Simulation summary

Within r2SCAN, CaBeSi [P-6m2] is found to have a formation energy of -0.37 eV/atom.
FeCl (iron monochloride) [F-43m] (double counting: following, kelvin: 600) was studied in PBEsol+DMFT at 600 K, where its magnetic ions' share of the states at the poorer edge of that gap equals 0.0 %.
Within PBE, Na2NiPdF6 [P21/c] is found to have a density of 4.22 g/cm³, an energy above competing phases of 38 meV/atom and a cohesive energy of 3.72 eV/atom.
SrCu2S2 [C2/m] was studied in r2SCAN, where its calculated band gap equals 0.85 eV.
SrNiCo2O6 [P-1] was studied in r²SCAN+U, where its density equals 5.05 g/cm³.
Sb4Si3S12 [P-43m] was studied in r2SCAN, where its net magnetic moment equals 0.00 μB/atom.
LiNiVF7 [C2] was studied in r²SCAN+U, where its volume equals 11.0 Å³/atom.
Within r²SCAN+rVV10, RbRu3O5N [P2_1/m] is found to have a calculated least direct gap of 0.11 eV.
Within HSE06, TcO(SO4) [C2/c] is found to have a largest atomic moment of 1.40 μB and a magnetisation of 0.00 T.
Within r2SCAN, Ba2PdTeO6 [Fm-3m] is found to have a cohesive energy of 4.66 eV/atom and a states at Fermi level of 0.011 per eV per atom.
Cd2HfSnO6 [R3] was studied in r²SCANh, where its volume equals 13.0 Å³/atom.
Mn2PSe [C2] was studied in r²SCAN+rVV10, where its volume equals 22.0 Å³/atom.
Within PBE, lucabindiite (KAs4O6Cl) is found to have a formation energy of -1.33 eV/atom.
BaCoAs [P6_3/mmc] was studied in PBE, where its net magnetic moment equals 0.43 μB/atom.
Within r2SCAN, Zr5Sn3P [P6_3/mcm] is found to have a net magnetic moment of 0.00 μB/atom.
Within r²SCAN+rVV10, CsSr2Cl5 [Imm2] is found to have a volume of 33.7 Å³/atom.
MgIn2Te4 (magnesium indium telluride) [I-4] was studied in r²SCAN+rVV10, where its density equals 5.15 g/cm³, its energy above competing phases equals -11 meV/atom and its cohesive energy equals 3.05 eV/atom. Experiment gives MgIn2Te4 (β-Cu2HgI4 type, I-42m) a density of 5.39 g/cm³.
Within DD-r²SCANH with spin-orbit coupling, CsAgO [Cmcm] is found to have a calculated band gap of 3.45 eV.
Within r2SCAN, NaRuO2 [Fd-3m] is found to have a calculated band gap of 0.00 eV.
Within r2SCAN, Ba3BiMnF5 [R-3m] is found to have a largest atomic moment of 4.26 μB, a magnetisation of 0.00 T and a lead of parallel spins over the best other order of -238 meV per magnetic atom.
U3O6F [P2_1/m] was studied in r2SCAN, where its density equals 11.07 g/cm³, its energy above competing phases equals 11 meV/atom and its cohesive energy equals 7.08 eV/atom.
Zr3Ga2 [P4/mbm] was studied in PBE, where its bulk modulus equals 113 GPa.
Er3ReSi2 [P6_3/mcm] was studied in r2SCAN, where its density equals 8.93 g/cm³ and its states at Fermi level equals 0.469 per eV per atom.
Within PBE, Cr7Se8 [C2/m] is found to have a formation energy of -0.41 eV/atom.